Simulation summary

## LaRhSi (P4/nmm)
r²SCAN results
principal component of the electric field gradient at the lanthanum site: -6.04 ×10²¹ V/m²
η<sub>Q</sub>(La): 0.00
magnitude of the La quadrupole coupling constant: 30.1 MHz
highest zero-field quadrupole resonance frequency of the La nuclei: 6.45 MHz
principal component of the electric field gradient at the rhodium site: -6.23 ×10²¹ V/m²
η<sub>Q</sub>(Rh): 0.00